First-principles data

crystal & symmetry & case & theory & μ(W) [Bohr magnetons] \\
\hline
molybdenum (Mo) & Im$\bar{3}$m, cubic & foreign W atom on the (110) crystal face, stepped (5 4 $\bar{1}$) surface without reconstruction, 11.5 Å terraces, steps parallel to [1$\bar{1}$1], one step-edge Mo replaced by W every 8.1 Å along the step & DFT-PBEsol & 0.0 \\